[LDA] InAl2GaS6 (space group R3), +2.4% biaxial strain in the (11-20) plane: strain component in the direction normal to (112̄0) = -1.892 %
[PBEsol] Hf1 Mo1 N2 (space group P6̄m2), under biaxial strain of +1.5% in the (112̄0) plane: strain component in the direction normal to (112̄0) = -1.310 %
[PBEsol] Cd1 Mg2 O4 Zn1 (space group P3m1), under biaxial strain of -2% in the (112̄0) plane: strain component in the direction normal to (112̄0) = 2.452 %
[PBE] Ag1 Al2 Cu1 (space group R3m), under biaxial strain of -2% in the (112̄0) plane: strain component in the direction normal to (112̄0) = 2.488 %
[rVV10] S1 Se3 Ta1 W1 (space group P3m1), under biaxial strain of -2.4% in the (112̄0) plane: strain component in the direction normal to (112̄0) = 1.180 %
[PBEsol] Co1 Mn1 O6 Y2 (space group P6̄m2), under biaxial strain of +2% in the (112̄0) plane (remark: not the ground state): strain component in the direction normal to (112̄0) = -2.066 %
[r2SCAN] Mo2 N3 W1 (space group P6̄m2), under biaxial strain of -1% in the (112̄0) plane: strain component in the direction normal to (112̄0) = 0.752 %
[PBEsol] ordered In₀.₂₅Ga₀.₇₅P (space group R3m), under biaxial strain of +0.8% in the (112̄0) plane: strain component in the direction normal to (112̄0) = -0.461 %